Within optB88-vdW//rev-vdW-DF2, CO₂(a) → CO(a) + O(a) on the Si-terminated (112) face of the tetragonal polymorph of WSi₂ (remark: the same calculation in rev-vdW-DF2 missed its lab check) is found to have an energy barrier for the surface reaction from the adsorbed initial state of 0.59 eV and a transition-state level on the energy profile, with the gas-phase reactant as zero of -0.37 eV.